Calculated properties

WMo2Cr [P4mm] by r2SCAN meta-GGA → magnetic moment 0.04 Bohr magnetons per atom
Ti4Mn3Pt [Pmmm] by r2SCAN meta-GGA → magnetic moment 0.11 Bohr magnetons per atom
Mg₂Na₃NpS₆ [C2/m] by r2SCAN meta-GGA → magnetic moment 0.00 Bohr magnetons per atom
EuNpO₄ [R3̄m] by r2SCAN meta-GGA → magnetic moment 1.33 Bohr magnetons per atom
Ag₂Co₂La₇ [Imm2] by r2SCAN meta-GGA → magnetic moment 0.00 Bohr magnetons per atom
Co₆Mn₅Sb [Immm] by r2SCAN meta-GGA → magnetic moment 1.83 Bohr magnetons per atom
Ag₆F₁₂Sc [R3̄] by r2SCAN meta-GGA → magnetic moment 0.16 Bohr magnetons per atom
B₂CoHf₂ [P4/mbm] by r2SCAN meta-GGA → magnetic moment 0.26 Bohr magnetons per atom
CGaTaV [P6₃mc] by r2SCAN meta-GGA → magnetic moment 0.08 Bohr magnetons per atom
CrNb₅ [Cmmm] by r2SCAN meta-GGA → magnetic moment 0.00 Bohr magnetons per atom
Al₂Ba₈In [Immm] by r2SCAN meta-GGA → magnetic moment 0.10 Bohr magnetons per atom
Cs₅F₉Pa [Cmc2₁] by r2SCAN meta-GGA → magnetic moment 0.07 Bohr magnetons per atom